Calculated properties

rev-vdW-DF2 gives cubic Ag₃HfNaS₄ (space group P-43m, no. 215) a volume of 25.1 Å³ per atom.
OFR2 predicts that rhombohedral Sb₂Ta₃ (space group R-3m, no. 166) has a density of states within about 0.2 eV of the Fermi level of 0.591 states/eV per atom.
LDA predicts that CsCl-type InRh (remark: doubtful: the average over energy may be far from the value at the Fermi level itself, and can even change the other way) has a density of states within about 0.2 eV of the Fermi level of 0.600 states/eV per atom.
PBEsol predicts that monoclinic Au₈Cu₃Mn (space group C2/m, no. 12) has a density of states within about 0.4 eV of the Fermi level of 0.349 states/eV per atom, a spin polarisation near the Fermi level of -14.47 %, a shear modulus (Hill average) of 36.62 GPa, a Young's modulus (Hill average) of 102.3 GPa, a highest zone-centre vibration of the computed cell of 227.4 cm⁻¹ and a largest spin moment on one atom of 3.917 μB.